When a C atom (in CH3O; bonded to 3 H and O) of reacted SiPh(OMe)3 (split into C8H11O2Si (on O) and CH3O (on Si)) on dried a-SiO<sub>2</sub> slab with a free OH coverage of 1.4 nm⁻² and strained Si exposed at the surface (adsorbed at an areal density of 0.69/nm²) is calculated with PBEsol ΔSCF on r²SCAN+rVV10 geometries (remark: its lab check passed, but had no case like this; one small patch, and a learned potential made the glass; the surface is metastable, as it has a lower form; other products may be lower), the C 1s XPS peak position on a binding-energy scale zeroed at the adsorbate-free surface's vacuum level and calibrated with one measured line is 291.49 eV.